compound & space group & case & theory & remark & result \\
\hline
Cu$_{2}$InGaSe$_{4}$ & I-4 & ε$_{biax}$ = -2% in the (001) plane & LDA & - & average volume per atom 22 Å3/atom \\
MnFePt$_{6}$ & P4/mmm & - & MS2 & doubtful: it includes the strain energy of another functional's geometry & E$_{f}$ -0.3 eV atom⁻¹ \\
SiGeC$_{2}$ & P-6m2 & ε$_{biax}$ = -0.75% in the (10-10) plane & rev-vdW-DF2 & - & softest optical mode frequency at q = 0 (negative if unstable) 47.25 cm⁻¹ \\
HAsSe$_{3}$ & R-3 & lattice fixed to that of HAsS$_{3}$ & PBE+D3(BJ) & - & nearest-neighbor distance averaged over all atoms 2.022 Å; mean first-shell distance ⟨R⟩ for the Se site 1.899 Å \\